{"formula": "Tl4TiSiO10", "sg": "P21/m, no. 11", "xc": "HSEsol", "magnetic moment [Bohr magnetons per atom]": 0.00}
{"formula": "RhAs", "sg": "Pnma", "xc": "LDA", "modulus of rigidity (G) [GPa]": 72, "Young's modulus [GPa]": 192}
{"formula": "LiZnGeVN4", "sg": "I-4, no. 82", "xc": "HSE06", "computed band gap [eV]": 2.69}
{"formula": "BiSbSeS2", "sg": "Pnma, no. 62", "xc": "vdW-DF-cx", "formation enthalpy [eV per atom]": -0.34}
{"formula": "Mg2GaSbN4", "sg": "Pc, no. 7", "case": "start: r²SCAN", "xc": "G₀W₀@r²SCAN", "lowest direct r2SCAN+G0W0 bandgap [eV]": 3.29, "minimum direct gap minus fundamental gap from G0W0 on top of r2SCAN [eV]": 0.00}
{"formula": "alpha-WB", "sg": "I41/amd", "xc": "r2SCAN", "D_calc [g/cm^3]": 15.63, "decomposition energy (negative if stable) [meV/atom]": -62, "atomisation energy per atom [eV per atom]": 7.46, "density of states at the Fermi level [per eV per atom]": 0.28, "observed": "density 15.2 g/cm³ (298 K), cohesive energy 7.73 eV per atom (tetragonal, atomization energy from thermochemical data at 298 K)"}
{"formula": "InAs3O9", "sg": "P21/c", "xc": "r2SCAN", "D_calc [g/cm^3]": 3.76, "decomposition energy (negative if stable) [meV/atom]": 26, "atomisation energy per atom [eV per atom]": 4.18}
{"formula": "BaSrPt", "sg": "R-3m", "xc": "vdW-DF-cx", "computed band gap [eV]": 0.00}